| Formula | Space group | Functional | Result |
|---|---|---|---|
| ordered Cd₀.₇₅Hg₀.₂₅Te | R3m, #160 | HSE06 | lowest optical phonon at the zone centre (negative if imaginary) 21.80 cm⁻¹ |
| ZrTi3Zn4 | P4mm | PBEsol | lowest optical phonon at the zone centre (negative if imaginary) 99.10 cm⁻¹; resistivity from phonons at 300 K (in the basal plane) 31.07 μΩ cm; resistivity from phonons at 300 K (along c) 60.74 μΩ cm; electrons' mean free path at 300 K 4.180 nm |